DFT results

We ran DD-PBE0 on HSE06 geometries on Mg at the In position adjacent to Ti at the In position (Mg_In–Ti_In) in bixbyite In₂O₃ (Ia-3) (charge state +1, total spin 1/2, In sites with CN = 6 (avg. In–O 2.18 Å) and CN = 6 (avg. 2.19 Å), point group ≈ C1) (remark: a lower, rearranged state exists) and found that its net spin on all the In atoms is -0.01 electrons, its net spin on all the Mg atoms is 0.00 electrons, its net spin on all the O atoms is 1.06 electrons and its net spin on all the Ti atoms is -0.05 electrons.